At the rev-vdW-DF2 level, solid In2(C4H7O3)2(Me)4 (C4H7O3 has SMILES COC(=O)C(C)[O-]) (molecular crystal, space group P21) (remark: this method missed its lab check on differences between like compounds; melting and decomposition are ignored; this method overstates metal-organics' vapor pressures, on average over tenfold; this functional's sublimation energies depend on the pseudopotentials) shows a decimal logarithm of the saturated vapour pressure in Pa at 25 °C of -2.6, a decimal logarithm of the saturated vapour pressure in Pa at 50 °C of -0.8, a decimal logarithm of the saturated vapour pressure in Pa at 100 °C of 2.0, a decimal logarithm of the saturated vapour pressure in Pa at 150 °C of 4.1 and a sublimation temperature at 1 Torr vapor pressure of 375 K.

According to r2SCAN+rVV10//rev-vdW-DF2, solid C9H27B3N6 (SMILES CN(C)B1N(C)B(N(C)C)N(C)B(N(C)C)N1C) (molecular crystal, space group P-1, 2 formula units per primitive cell) (remark: the same calculation in rev-vdW-DF2 missed its lab check on differences between like compounds; melting and decomposition are ignored) has a decimal logarithm of the saturated vapour pressure in Pa at 25 °C of -3.8, a decimal logarithm of the saturated vapour pressure in Pa at 75 °C of -0.8, a decimal logarithm of the saturated vapour pressure in Pa at 125 °C of 1.5, a decimal logarithm of the saturated vapour pressure in Pa at 175 °C of 3.2 and a sublimation temperature at 1 Torr vapor pressure of 416 K.

According to r2SCAN+rVV10//rev-vdW-DF2, solid Os2(C5H4Me)2(CO)4 (molecular crystal, space group P21/c, 2 formula units per primitive cell, hypothetical packing copied from the Ru analogue) (remark: the same calculation in rev-vdW-DF2 missed its lab check on differences between like compounds; melting and decomposition are ignored) has a decimal logarithm of the saturated vapour pressure in Pa at 25 °C of -9.1, a decimal logarithm of the saturated vapour pressure in Pa at 175 °C of -0.4, a decimal logarithm of the saturated vapour pressure in Pa at 225 °C of 1.3, a decimal logarithm of the saturated vapour pressure in Pa at 275 °C of 2.6 and a sublimation temperature at 1 Torr vapor pressure of 528 K.

At the r2SCAN-D4//rev-vdW-DF2 level, solid Fe(C13H9)(C5H5) (C13H9 has SMILES c1ccc2c(c1)cc1cccc[c-]12) (molecular crystal, space group Cmc21, 2 formula units per primitive cell) (remark: the same calculation in rev-vdW-DF2 missed its lab check on differences between like compounds; melting and decomposition are ignored; this method overstates metal-organics' vapor pressures, on average over tenfold; a very soft mode may overstate the entropy and pressure) shows a decimal logarithm of the saturated vapour pressure in Pa at 25 °C of -1.0, a decimal logarithm of the saturated vapour pressure in Pa at 75 °C of 1.4, a decimal logarithm of the saturated vapour pressure in Pa at 125 °C of 3.2, a decimal logarithm of the saturated vapour pressure in Pa at 175 °C of 4.6 and a sublimation temperature at 1 Torr vapor pressure of 366 K.

At the r2SCAN-D4//rev-vdW-DF2 level, solid Cr(C11H14)(CO)3 (C11H14 has SMILES CC1Cc2ccccc2C1C) (molecular crystal, space group P212121, 4 formula units per primitive cell) (remark: the same calculation in rev-vdW-DF2 missed its lab check on differences between like compounds; melting and decomposition are ignored; this method overstates metal-organics' vapor pressures, on average over tenfold) shows a decimal logarithm of the saturated vapour pressure in Pa at 25 °C of -1.0, a decimal logarithm of the saturated vapour pressure in Pa at 50 °C of 0.4, a decimal logarithm of the saturated vapour pressure in Pa at 100 °C of 2.6, a decimal logarithm of the saturated vapour pressure in Pa at 150 °C of 4.2 and a sublimation temperature at 1 Torr vapor pressure of 362 K.

According to r2SCAN+rVV10//rev-vdW-DF2, solid Al2(NHtBu)2(NMe2)4 (molecular crystal, space group P21/c, 2 formula units per primitive cell) (remark: the same calculation in rev-vdW-DF2 missed its lab check on differences between like compounds; melting and decomposition are ignored) has a decimal logarithm of the saturated vapour pressure in Pa at 25 °C of -6.5, a decimal logarithm of the saturated vapour pressure in Pa at 125 °C of -0.5, a decimal logarithm of the saturated vapour pressure in Pa at 175 °C of 1.5, a decimal logarithm of the saturated vapour pressure in Pa at 225 °C of 3.1 and a sublimation temperature at 1 Torr vapor pressure of 465 K.

At the r2SCAN-D4//rev-vdW-DF2 level, solid Cr(C5H4Me)2 (molecular crystal, space group P21/c, 4 formula units per primitive cell) (remark: the same calculation in rev-vdW-DF2 missed its lab check on differences between like compounds; melting and decomposition are ignored; this method overstates metal-organics' vapor pressures, on average over tenfold) shows a decimal logarithm of the saturated vapour pressure in Pa at 25 °C of 1.6, a decimal logarithm of the saturated vapour pressure in Pa at 75 °C of 3.6, a decimal logarithm of the saturated vapour pressure in Pa at 125 °C of 5.1 and a sublimation temperature at 1 Torr vapor pressure of 311 K.